{"compound": "coherently strained Si₀.₅Ge₀.₅ on (001) silicon", "system": "Si atom (bonded to 1 H at 1.58 Å and 3 Si at 2.33 to 2.34 Å; bonded to the added H; 7.7 Å into the Si from the interface) at interstitial H (charge +1; 6.8 Å into the Si from the interface) in a stack", "method": "HSE06 hybrid DFT", "remark": "one small model of the interface", "ground-state intrinsic atomic orbital (IAO) charge on the silicon atom [e]": 0.23}
{"compound": "HfO2/SiO2 on Si0.75Ge0.25(001) strained to Si", "system": "Si atom (bonded to 3 Si at 2.36 to 2.38 Å and 1 Ge at 2.42 Å; 5.6 Å from the defect's centre; 1.7 Å into the Si0.75Ge0.25 from the Si0.75Ge0.25/SiO2 interface at the channel's upper face) at interstitial H (charge 0; spin moment 1 μB; 1.4 Å into the amorphous SiO2 from the Si0.75Ge0.25/SiO2 interface at the channel's upper face) in a stack", "method": "HSE06 hybrid DFT", "remark": "one small model of the interface; the alloy is an ordered stand-in", "ground-state intrinsic atomic orbital (IAO) charge on the silicon atom [e]": -0.14}
{"compound": "Si₃N₄/GaN (polar faces)", "system": "Si atom (bonded to 3 N at 1.76 to 1.85 Å and 1 Si at 2.58 Å; 1.7 Å from the defect's centre; 4.5 Å into the amorphous Si3N4 from the interface at the Ga face (0001) of GaN) at an N vacancy (charge -1; 3.4 Å into the amorphous Si3N4 from the interface at the Ga face (0001) of GaN) in a stack", "method": "HSE06 hybrid DFT", "remark": "one small model of the interface", "ground-state intrinsic atomic orbital (IAO) charge on the silicon atom [e]": 0.88}
{"compound": "amorphous HfO₂/amorphous SiO₂ heterostructure", "system": "Si atom (bonded to 4 O at 1.61 to 1.67 Å; 2.6 Å from the defect's centre; 0.2 Å into the amorphous HfO2 from the interface) at interstitial H (charge +1; 0.9 Å into the amorphous SiO2 from the interface) in a stack", "method": "HSE06 hybrid DFT", "remark": "one small model of the interface", "ground-state intrinsic atomic orbital (IAO) charge on the silicon atom [e]": 1.74}
{"compound": "SiO2 on the polar faces of 4H-SiC (model 3)", "system": "Si atom (bonded to 1 H at 1.81 Å and 3 C at 1.84 to 1.86 Å; bonded to the added H; 5.9 Å into the 4H-SiC from the interface at the Si face (0001) of 4H-SiC) at interstitial H (charge +1; 4.5 Å into the 4H-SiC from the interface at the Si face (0001) of 4H-SiC) in a stack", "method": "HSE06 hybrid DFT", "remark": "one small model of the interface", "ground-state intrinsic atomic orbital (IAO) charge on the silicon atom [e]": 1.10}
{"compound": "SiO₂/Si(001) under 1.5% biaxial compressive strain", "system": "Si atom (bonded to 4 Si at 2.33 to 2.34 Å; 2.6 Å from the defect's centre; 8.9 Å into the Si from the other interface) at interstitial H (charge -1; 9.0 Å into the Si from the interface) in a stack", "method": "HSE06 hybrid DFT", "remark": "one small model of the interface", "ground-state intrinsic atomic orbital (IAO) charge on the silicon atom [e]": -0.02}
{"compound": "Al₂O₃/cation-terminated In₀.₅Ga₀.₅As(001)", "system": "added Si atom (bonded to 1 O at 1.70 Å and 1 As at 2.50 Å with an angle of 103°; 0.2 Å into the In0.5Ga0.5As from the interface) at a Ga dangling bond (backed by two As and one O) with Si in place of the Ga (charge 0; 0.2 Å into the In0.5Ga0.5As from the interface) in a stack", "method": "HSE06 hybrid DFT", "remark": "one small model of the interface; the alloy is an ordered stand-in", "ground-state intrinsic atomic orbital (IAO) charge on the silicon atom [e]": 0.54}
{"compound": "Al2O3 on Si(001)", "system": "Si atom (bonded to 1 H at 1.51 Å, 1 O at 1.67 Å and 2 Si at 2.35 to 2.37 Å; bonded to the added H; 0.5 Å into the Si from the interface) at an O vacancy with added 2 H (charge 0; 0.2 Å into the Si from the interface) in a stack", "method": "HSE06 hybrid DFT", "remark": "one small model of the interface; includes a wider rearrangement of the stack", "ground-state intrinsic atomic orbital (IAO) charge on the silicon atom [e]": 0.68}
{"compound": "amorphous SiO2 on amorphous InGaZnO4 (model 2)", "system": "Si atom (bonded to 3 O at 1.59 Å and 1 H at 1.64 Å; bonded to the added H; 5.7 Å into the amorphous SiO2 from the interface) at an O vacancy with added H (charge +1; 5.7 Å into the amorphous SiO2 from the interface) in a stack", "method": "HSE06 hybrid DFT", "remark": "one small model of the interface", "ground-state intrinsic atomic orbital (IAO) charge on the silicon atom [e]": 1.80}